DFT results

amorphous GaZnO_x (Ga/Zn = 5/1), O atom (bonded to 2 Ga and 1 Zn at 1.88 to 2.00 Å), quenched structure 8, no defects by HSE06 on r2SCAN geometries (remark: such values missed their lab check; a learned potential made the glass) → oxygen-17 quadrupolar coupling C_Q 5.50 MHz
amorphous InGaZnO4 of low density (4.75 g/cm³), O atom (bonded to 2 Ga and 1 Zn; to 1 Ga and 2 Zn without the defect; 2.46 Å from the defect) at an O vacancy holding one H (charge +1; as H on metal; the missing O was bonded to 2 In and 1 Ga; nearest metals Ga at 1.7 Å, In at 2.2 Å, In at 2.3 Å, Ga at 3.0 Å and Zn at 3.1 Å) by HSE06 on r2SCAN geometries (remark: such values missed their lab check; a learned potential made the glass; the sign means little, as η is near 1) → oxygen-17 quadrupolar coupling C_Q -4.74 MHz
amorphous 2:1:3 indium-gallium-zinc oxide, O atom (bonded to 1 In, 1 Ga and 2 Zn; 3.38 Å from the defect) at interstitial H (charge -1; as a hydroxyl; nearest metals Zn at 2.3 Å, In at 2.5 Å, Zn at 2.6 Å, In at 2.8 Å and In at 2.8 Å) by r²SCAN (remark: such values missed their lab check; a learned potential made the glass; it may ionize in a larger cell; metals trap two of the electrons, and in HSE06 such forms are almost never as stable as charge +1) → oxygen-17 quadrupolar coupling C_Q 1.29 MHz, η_Q 0.77
amorphous form of In₂O₃, O atom (bonded to 3 In; 3.05 Å from the defect) at an O vacancy (charge +2; the missing O was bonded to 4 In; nearest metals In at 2.1 Å, In at 2.1 Å, In at 2.6 Å, In at 3.0 Å and In at 3.5 Å) by r²SCAN (remark: such values missed their lab check; a learned potential made the glass) → oxygen-17 quadrupolar coupling C_Q 5.91 MHz, η_Q 0.34
amorphous In-Ga-Zn oxide (In:Ga:Zn = 10:1:1), O atom (bonded to 3 In at 2.04 to 2.23 Å), defect-free, quenched sample 7 by r²SCAN (remark: such values missed their lab check; a learned potential made the glass) → oxygen-17 quadrupolar coupling C_Q 5.72 MHz, η_Q 0.55
amorphous 1:4:1 indium-gallium-zinc oxide, O atom (bonded to 3 Ga; 3.79 Å from the defect) at an O vacancy holding two H (charge 0; as two H on metals; the missing O was bonded to 2 Ga and 1 Zn; nearest metals Ga at 1.8 Å, Ga at 2.4 Å, Zn at 2.6 Å, Ga at 3.0 Å and Ga at 3.6 Å) by LAK on r2SCAN geometries (remark: such values missed their lab check; a learned potential made the glass; includes a lasting rearrangement of the glass) → oxygen-17 quadrupolar coupling C_Q 4.92 MHz
amorphous 1:3:6 indium-gallium-zinc oxide, O atom (bonded to 2 Ga and 2 Zn; 2.99 Å from the defect) at an O vacancy holding one H (charge -1; as H on metal; the missing O was bonded to 2 Ga and 2 Zn; nearest metals Zn at 1.8 Å, Zn at 2.2 Å, Ga at 2.7 Å, Ga at 3.1 Å and Ga at 3.4 Å) by r²SCAN (remark: such values missed their lab check; a learned potential made the glass; it may ionize in a larger cell; metals trap two of the electrons, and in HSE06 such forms are almost never as stable as charge +1) → oxygen-17 quadrupolar coupling C_Q -2.67 MHz, η_Q 0.33
amorphous 3:2:1 indium-gallium-zinc oxide, O atom (bonded to 1 In and 2 Ga; 2.74 Å from the defect) at an O vacancy (charge 0; the missing O was bonded to 2 In and 2 Ga; nearest metals Ga at 1.7 Å, Ga at 1.8 Å, In at 2.0 Å, In at 2.4 Å and In at 3.5 Å) by LAK on r2SCAN geometries (remark: such values missed their lab check; a learned potential made the glass; includes a lasting rearrangement of the glass) → oxygen-17 quadrupolar coupling C_Q 4.55 MHz
amorphous InGaO_x (In/Ga = 2/1), O atom (bonded to 2 In and 1 Ga; 2.89 Å from the defect) at an O vacancy holding two H (charge 0; as two H on metals; the missing O was bonded to 1 In and 2 Ga; nearest metals Ga at 1.9 Å, Ga at 2.0 Å, In at 2.5 Å, In at 3.1 Å and In at 3.3 Å) by r²SCAN (remark: such values missed their lab check; a learned potential made the glass; the sign means little, as η is near 1) → oxygen-17 quadrupolar coupling C_Q 5.12 MHz, η_Q 0.90
amorphous Ga-Zn oxide (Ga:Zn = 1:5), O atom (bonded to 1 Ga and 3 Zn; 3.64 Å from the defect) at interstitial H (charge -1; as H on metal; nearest metals Zn at 1.6 Å, Zn at 1.6 Å, Zn at 2.8 Å, Zn at 2.9 Å and Zn at 3.2 Å) by LAK on r2SCAN geometries (remark: such values missed their lab check; a learned potential made the glass; usually not the lowest form at this charge; includes a lasting rearrangement of the glass) → oxygen-17 quadrupolar coupling C_Q 3.33 MHz
amorphous form of Ga₂O₃, O atom (bonded to 3 Ga at 1.87 to 1.91 Å) (the higher in coupling of 2 such), quenched structure 5, no defects by HSE06 on r2SCAN geometries (remark: such values missed their lab check; a learned potential made the glass) → oxygen-17 quadrupolar coupling C_Q 5.94 MHz
amorphous InGaO_x (In/Ga = 1/2), O atom (bonded to 3 Ga at 1.85 to 2.02 Å), quenched structure 7, no defects by HSE06 on r2SCAN geometries (remark: such values missed their lab check; a learned potential made the glass) → oxygen-17 quadrupolar coupling C_Q 6.38 MHz
amorphous GaZnO_x (Ga/Zn = 2/1), O atom (bonded to 2 Ga and 1 Zn at 1.82 to 1.98 Å) (the higher in coupling of 2 such), quenched structure 3, no defects by HSE06 on r2SCAN geometries (remark: such values missed their lab check; a learned potential made the glass) → oxygen-17 quadrupolar coupling C_Q 5.55 MHz
amorphous GaZnO_x (Ga/Zn = 1/2), O atom (bonded to 1 Ga and 2 Zn; 2.66 Å from the defect) at an O vacancy holding one H (charge +1; as H on metal; the missing O was bonded to 2 Ga and 1 Zn; nearest metals Ga at 2.1 Å, Zn at 2.3 Å, Ga at 2.4 Å, Ga at 3.0 Å and Zn at 3.2 Å) by r²SCAN (remark: such values missed their lab check; a learned potential made the glass; includes a lasting rearrangement of the glass) → oxygen-17 quadrupolar coupling C_Q 5.06 MHz, η_Q 0.07
amorphous In-Ga-Zn oxide (In:Ga:Zn = 1:2:1), O atom (bonded to 1 In and 2 Ga; 3.94 Å from the defect) at an O vacancy holding one H (charge -1; as H on metal; the missing O was bonded to 1 In, 1 Ga and 1 Zn; nearest metals Zn at 1.7 Å, Ga at 1.9 Å, In at 2.6 Å, Ga at 3.0 Å and Ga at 3.4 Å) by HSE06 on r2SCAN geometries (remark: such values missed their lab check; a learned potential made the glass; it may ionize in a larger cell; metals trap two of the electrons, and in HSE06 such forms are almost never as stable as charge +1) → oxygen-17 quadrupolar coupling C_Q 5.59 MHz
amorphous InZnO_x (In/Zn = 2/1), O atom (bonded to 4 In; 2.76 Å from the defect) at an O vacancy holding one H (charge -1; as H on metal; the missing O was bonded to 3 In; nearest metals In at 1.8 Å, In at 2.0 Å, In at 3.0 Å, In at 3.5 Å and Zn at 3.5 Å) by r²SCAN (remark: such values missed their lab check; a learned potential made the glass; it may ionize in a larger cell; metals trap two of the electrons, and in HSE06 such forms are almost never as stable as charge +1; includes a lasting rearrangement of the glass) → oxygen-17 quadrupolar coupling C_Q -1.68 MHz, η_Q 0.33
amorphous 2:3:1 indium-gallium-zinc oxide, O atom (bonded to 3 Ga at 1.86 to 1.89 Å), quenched structure 3, no defects by r²SCAN (remark: such values missed their lab check; a learned potential made the glass) → oxygen-17 quadrupolar coupling C_Q 5.18 MHz, η_Q 0.62
amorphous 3:1:1 indium-gallium-zinc oxide, O atom (bonded to 2 In, 1 Ga and 1 Zn; 2.79 Å from the defect) at an O vacancy with one H 3.6 Å away (charge -1; as H on metal; the missing O was bonded to 2 In and 1 Zn; the metals nearest to the vacant site are In at 1.6 Å, In at 2.1 Å, In at 2.2 Å, Zn at 2.6 Å and Zn at 3.1 Å) by HSE06 on r2SCAN geometries (remark: such values missed their lab check; a learned potential made the glass; it may ionize in a larger cell; metals trap two of the electrons, and in HSE06 such forms are almost never as stable as charge +1) → oxygen-17 quadrupolar coupling C_Q -2.20 MHz
amorphous Ga-Zn oxide (Ga:Zn = 1:1), O atom (bonded to 2 Ga and 1 Zn; 2.28 Å from the defect) at an O vacancy (charge +2; the missing O was bonded to 1 Ga and 2 Zn; nearest metals Zn at 1.9 Å, Ga at 2.4 Å, Zn at 2.4 Å, Ga at 2.7 Å and Zn at 2.8 Å) by r²SCAN (remark: such values missed their lab check; a learned potential made the glass) → oxygen-17 quadrupolar coupling C_Q -5.20 MHz, η_Q 0.72
amorphous 2:1:2 indium-gallium-zinc oxide, O atom (bonded to 2 In and 1 Zn at 1.87 to 2.08 Å), quenched structure 6, no defects by r²SCAN (remark: such values missed their lab check; a learned potential made the glass) → oxygen-17 quadrupolar coupling C_Q 4.47 MHz, η_Q 0.77
amorphous In-Ga oxide (In:Ga = 1:5), O atom (bonded to 1 In and 2 Ga; 3.43 Å from the defect) at interstitial H (charge -1; as H on metal; nearest metals Ga at 1.7 Å, Ga at 1.8 Å, Ga at 2.7 Å, Ga at 3.2 Å and Ga at 3.2 Å) by LAK on r2SCAN geometries (remark: such values missed their lab check; a learned potential made the glass; usually not the lowest form at this charge) → oxygen-17 quadrupolar coupling C_Q 4.64 MHz
amorphous In-Zn oxide (In:Zn = 1:1), O atom (bonded to 4 Zn; 2.55 Å from the defect) at an O vacancy with one H 2.3 Å away (charge -1; as H on metal; the missing O was bonded to 1 In and 3 Zn; the metals nearest to the vacant site are In at 1.5 Å, Zn at 1.7 Å, Zn at 1.9 Å, Zn at 2.4 Å and Zn at 3.4 Å) by LAK on r2SCAN geometries (remark: such values missed their lab check; a learned potential made the glass; it may ionize in a larger cell; metals trap two of the electrons, and in HSE06 such forms are almost never as stable as charge +1) → oxygen-17 quadrupolar coupling C_Q -1.85 MHz
amorphous 1:1:4 indium-gallium-zinc oxide, O atom (bonded to 2 In and 2 Zn; 2.64 Å from the defect) at interstitial H (charge -1; as H on metal; nearest metals Zn at 1.6 Å, Zn at 1.7 Å, In at 2.9 Å, In at 2.9 Å and Zn at 3.0 Å) by HSE06 on r2SCAN geometries (remark: such values missed their lab check; a learned potential made the glass; usually not the lowest form at this charge) → oxygen-17 quadrupolar coupling C_Q -1.71 MHz
amorphous InZnO_x (In/Zn = 1/5), O atom (bonded to 4 Zn; 3.54 Å from the defect) (the higher in coupling of 2 such) at interstitial H (charge +1; as a hydroxyl; nearest metals Zn at 2.3 Å, Zn at 2.3 Å, Zn at 2.6 Å, Zn at 2.6 Å and Zn at 2.7 Å) by LAK on r2SCAN geometries (remark: such values missed their lab check; a learned potential made the glass) → oxygen-17 quadrupolar coupling C_Q 2.59 MHz